Computed values

At the rev-vdW-DF2//r2SCAN+rVV10 level, SiCl2 adsorbed on β-Si3N4(0001) with 6.0 NH2 and 6.0 NH per nm² (coverage 0.67 per nm², intact) (remark: not checked against measurements; at best metastable, as a reacted form is lower in r2SCAN+rVV10) shows an adsorption energy (negative if bound) of -1.48 eV.

At the PBE0-D3(BJ)//ωB97X-D3(BJ) level, the gas-phase DI process e⁻ + AuCl(NH3) → 2e⁻ + AuCl⁺ + NH3 (remark: not checked against measurements) shows a thermodynamic threshold energy at 0 K of 12.26 eV.

At the r²SCAN level, the O_{i}–N_{i} complex in diamond cubic Si [Fd-3m, No. 227] (q = +1) (remark: such values missed their lab check; one k-point can split like atoms by about 0.3 eV; the frozen core may make Si's shifts 10 to 20% too large) shows an initial-state ΔEB(Si 2p) w.r.t. perfect crystal (avg. of 2 atoms at r = 4.1 Å from defect center, higher-valued of 2 site types at this r) of 0.23 eV, a mean initial-state Si 2p binding energy shift of 2 atoms at 4.2 Å from the defect centre, relative to the pristine crystal of 0.23 eV, an initial-state Si 2p BE shift vs. pristine bulk (one atom at 4.7 Å from the defect center, lower-valued of 2 distinct environments there) of 0.38 eV and an initial-state Si 2p core-level binding energy shift relative to the pristine crystal for an atom 4.7 Å from the defect center (higher value of 2 inequivalent site types at that distance) of 0.52 eV.

At the DLPNO-CCSD(T)/CBS//B3LYP-D4 plus ωB97M-V/SMD solvation with no outer waters and a literature proton hydration energy level, the loss of H⁺ from the neutral complex [WO(C6H4O2)(OH)2(H2O)] to give [WO2(C6H4O2)(OH)(H2O)]⁻ in water (ligand, in any protonation state: catecholate) (remark: the same calculation in ωB97M-V/SMD missed its lab check; the method's mean absolute error on like measurements is 4.4 log units) shows a pKa (25 °C) of -1.1.

At the ωB97X-D3(BJ) level, the transition state of the gas-phase reaction CoCp2 + SiH(NH2)3 → CoHCp + Si(NH2)3(cyclo[CHCHCHCHCH]) (doublet path; second reactant: a molecular model of a hydride on nitride; surface modeled: silicon nitride) (remark: another of the model's groups binds in the highest saddle, which may lie too low) shows a MBO of the extra C–Si bond between the two reactants of 0.13, a sum of Hirshfeld charges on the atoms of the first reactant of -0.12 e and a Nα − Nβ on the first reactant fragment of 0.96.

According to r2SCAN+rVV10, zb-AlN:Ga with Ga on 66.7% of cation sites (zero stress, one Ga32Al16N48 special quasirandom structure (SQS)) has an average Bader charge per Al atom of 2.49 e, an average Bader charge per Ga atom of 1.65 e and an average Bader charge per N atom of -1.93 e.

According to rev-vdW-DF2, the reaction Ru(PhEt)(chd)* + O* → Ru(cyclo[C(CHCH3)CHCHCHCHCH])(chd)* + OH* on Ru(0001) precovered with 5.0 O per nm² (1.59 nm² cell, PhEt: ethylbenzene, chd: 1,3-cyclohexadiene) (remark: this method missed its lab check on clean surfaces' barriers; the clean surface's cell may differ in width) has a transition-state destabilization relative to the clean surface, both energies referenced to the gas (positive = less stable) of 0.77 eV.

According to HSE06 ΔSCF on r2SCAN+rVV10 geometries, a C atom (bonded to 3 H and C; one of 2 alike) of intact adsorbed GaEt3 on Al2O3(0001) (α phase, clean surface) (0.73 nm⁻² coverage) (remark: its lab check passed, but had no case like this; at best metastable, as a reacted form is lower) has a binding energy Eb of the carbon 1s level with respect to the vacuum level of the surface without adsorbates (calibrated to one measured line) of 289.74 eV.

According to RPBE//rev-vdW-DF2, an adlayer of atomic O on Si-terminated hexagonal MoSi2(10-11) (1.07 nm² cell) (remark: not checked against measurements) has an average formation energy per adsorbate at a coverage of 0.9 nm⁻², relative to gas-phase O2 of -3.06 eV.

At the ωB97M-V/SMD//B3LYP-D4 with no outer waters and a literature proton hydration energy level, the aqueous equilibrium [HfCl3(OH)(H2O)2] ⇌ [HfCl3(OH)2(H2O)]⁻ + H⁺ (remark: this method missed its lab check; the method's mean absolute error on like measurements is 4.1 log units) shows a pKa (25 °C) of -0.7 and a standard Gibbs free energy of reaction at 25 °C of -4.0 kJ mol⁻¹.

According to transition-state theory on r2SCAN+rVV10, the reaction [C6H4N3]* + Hf(NMe2)4 → NMe2* + [C6H4N3]Hf(NMe2)3* (Hf(NMe2)4 = tetrakis(dimethylamido)hafnium) at a full inhibitor layer of benzotriazole (bound by benzotriazole → C6H4N3* + ½ H2; 4.7 per nm²) on pristine Cu(111) (10 Pa gas pressure, 1.48 nm² cell) (remark: not checked against measurements; a structure isn't fully relaxed; from a constrained structure, not a true saddle; the final products' energy is unknown; with estimated vibrations) has a log10 of the net rate per site in s⁻¹ at 150 °C, ignoring competing reactions of -60.3, a log10 of the net rate per site in s⁻¹ at 250 °C, ignoring competing reactions of -49.8 and a log10 of the net rate per site in s⁻¹ at 350 °C, ignoring competing reactions of -42.6.

According to PBEsol on r2SCAN+rVV10 geometries, a free-standing (112) film of 8 cation layers cut from tetragonal (P42/nmc) ZrO2 (indexed on a 3.6 × 3.6 × 5.2 Å cell, with 3 × (O replaced by NH) on each face per 37 Å² cell) (remark: not checked against measurements) has a specific surface energy (mean of both faces, relative to the crystal and free NH3 and H2O at 0 K) of 2.62 J m⁻², an energy above the monoclinic bulk (space group P21/c), with NH3 and H2O referenced to the free molecules at 0 K of 835.0 meV per cation, a ΔE_bulk of the parent phase relative to the m-phase (P21/c) of 78.7 meV per cation and a reaction energy ΔE per replacement of O with NH on the pristine film, consuming NH3 and releasing H2O (negative if favourable) of 0.793 eV.

According to optB88-vdW on rev-vdW-DF2 geometries, an ordered monolayer of the silanetriol C8H20O3Si (O-H* + R-Si(OH)3 → O-Si(OH)2R* + H2O, R = octyl) on 4H-SiC(0001), with one OH on each top Si atom (4.88 molecules per square nanometre, with 2 in the computational cell) (remark: this kind of calculation missed its lab check; on the hexagonally stacked one of this polytype's two terraces; such changes were mostly too negative; the silanes aren't cross-linked) has a work function change upon coating (vacuum level shift, no band bending) of 0.30 eV.

At the ωB97M-V/SMD//B3LYP-D4 level, the aqueous cleavage of the Si-O bond of Si(OH)3-OH by HO2⁻ (keeping its O-O bond) (3 additional explicit H₂O, etchant at 1 mol L⁻¹, associative reaction path) (remark: this method missed its lab check) shows a ΔG(separated reactants → reactant complex) at 25 °C of -9.2 kJ mol⁻¹, a Gibbs free energy of the first transition state (Si-O bond formation) relative to the separated reactants at 25 °C of 27.1 kJ mol⁻¹, a free energy of the adduct intermediate relative to the isolated reactants at 25 °C of 9.5 kJ mol⁻¹, a relative Gibbs energy of TS2 (Si-O cleavage and H transfer, 25 °C, separated reactants = 0) of 50.1 kJ mol⁻¹ and a ΔG(separated reactants → product complex) at 25 °C of 2.4 kJ mol⁻¹.

At the r2SCAN+rVV10//rev-vdW-DF2 level, solid Ga2(C11H19N2)(OMe)(Me)4 (C11H19N2 has SMILES CC(C)(C)c1cc(C(C)(C)C)[n-]n1) (molecular crystal, space group P21/c, 4 formula units per primitive cell) (remark: the same calculation in rev-vdW-DF2 missed its lab check on differences between like compounds) shows an E_sub (no ZPE or thermal corrections) of 132.7 kJ mol⁻¹ and a sublimation enthalpy at 298 K, estimated as the static lattice energy magnitude minus 2RT of 127.7 kJ mol⁻¹.

At the r²SCAN level, a Ga atom (with a share of the trapped electrons; neighbours O at 1.86, 1.90 and 1.98 Å; nearest metal Ga at 2.36 Å; 3.91 Å from the defect) at an O vacancy holding one H (charge -1; as H on metal; the missing O was bonded to 3 Ga; nearest metals Ga at 1.6 Å, Ga at 1.9 Å, Ga at 2.4 Å, Ga at 3.2 Å and Ga at 3.5 Å) in glassy Ga2O3 (remark: not checked against measurements; a learned potential made the glass; metals trap two of the electrons, and in HSE06 such forms are almost never as stable as charge +1; without the cell's charged background, about 0.2 eV higher per unit of positive charge; with the core hole its sign may differ) shows a Ga 1s binding energy shift in the initial-state approximation, relative to the Ga mean in the pristine film of 0.06 eV and a Ga 1s binding energy shift without final-state effects, relative to the same atom in the absence of the defect of -0.04 eV.

According to rev-vdW-DF2//r2SCAN+rVV10, the reaction O-H* + O-ZnEt* → (O)2Zn* + C2H6 (later ligand exchange; following O-H* + ZnEt2 → O-ZnEt* + C2H6; the grafted Zn is bonded to one O and one OH of the surface) on hydroxylated bixbyite In2O3(111) with 3.4 bridging OH/nm² (lateral cell area of 1.78 nm²) (remark: r2SCAN+rVV10 missed its lab check on barriers; may be largely strain; the saddle covers only part of the step) has a reaction barrier of 1.52 eV and a reverse reaction barrier relative to the adsorbed product state of 0.49 eV.

According to scalar-relativistic PBE0, an isolated pair of neutral Si and Sb atoms (lowest electronic state found, relative to the separate atoms) (remark: not checked against measurements) has a pair potential V(r) at r = 0.7 Å of 483.4 eV, a pair potential V(r) at r = 0.8 Å of 293.7 eV, a pair potential V(r) at r = 0.9 Å of 181.9 eV, a pair potential V(r) at r = 1 Å of 116.4 eV, a pair potential V(r) at r = 1.1 Å of 76.61 eV and a pair potential V(r) at r = 1.2 Å of 51.27 eV.

According to r2SCAN-D4//ωB97X-D3(BJ), the gas-phase dissociative ionization e⁻ + SiF3(Me-amd) → SiF3⁺ + Me-amd + 2 e⁻ (Me-amd: N,N'-dimethylacetamidinato) (remark: not checked against measurements) has a thermodynamic threshold energy at 0 K of 13.65 eV.

At the r²SCAN level, In-doped AlN in the planar-constrained layered hexagonal phase (8.33% cation substitution, dopants sequentially filling neighboring (0001) planes) (Al44In4N48 cell at its equilibrium lattice parameters) (remark: not checked against measurements) shows a lattice parameter a of 3.330 angstrom and a c-axis lattice constant of 4.240 angstrom.

According to GGA-PBEsol, the close-packed step with a triangular microfacet (type B) between (111) terraces of CoSi2 (fluorite structure, unreconstructed, terraces terminated by a complete Si-Co-Si trilayer, single-layer step, from vicinal (110) with terrace width 4.3 Å, third most stable edge termination in PBEsol at mid-range chemical potentials, lowest-coordinated atom 4-fold Co, Si deficit of 1 per period relative to bulk plus terraces) (remark: such dipoles came out smaller than the few measured ones) has a step dipole per period along the edge (positive values lower the work function) of 0.353 D.

According to r²SCAN, an O vacancy near the interface of amorphous SiO2 on amorphous InGaZnO4 (model 2) (5.4 Å into the amorphous SiO2 from interface 1, total charge 0, reaction: Si-Si + H2 → Si-H + H-Si) (remark: one path at one site in one model; may include a change elsewhere in the stack; only H's modes are counted; not checked against measurements) has a ZPE(TS) − ZPE(initial state), H isotope of 0.023 eV, a ZPE(TS) − ZPE(initial state), D isotope of 0.017 eV, a zero-point contribution to the barrier of the back reaction with hydrogen of -0.111 eV, a zero-point correction to the reverse barrier with deuterium of -0.078 eV, a zero-point energy of the products minus that of the reactants, with hydrogen of 0.134 eV and a reaction ZPE change, products minus reactants, with D of 0.095 eV.

According to rev-vdW-DF2, the surface reaction (CH3)2NNH2_ads → CH3N(CH2)NH2_ads + H_ads on Ir(111) with 11.6 × 10¹⁴ cm⁻² of preadsorbed F (lateral cell area: 1.03 nm²) (remark: this method missed its lab check on clean surfaces' barriers; any barrier to entering the layer is left out) has an ETS − E(gas-phase reactant) of -3.57 eV.

At the HSE06 on r2SCAN geometries level, a Zn atom (bonded to 4 O; 3.46 Å from the defect) at an O vacancy (charge 0; the missing O was bonded to 2 Ga and 1 Zn; nearest metals Zn at 1.4 Å, Ga at 1.6 Å, Ga at 2.6 Å, Ga at 3.2 Å and Zn at 3.5 Å) in InGaZnO4 (amorphous, quench rate = 3 K/ps) (remark: such values missed their lab check; a learned potential made the glass) shows a zinc-67 quadrupolar coupling C_Q of 13.0 MHz.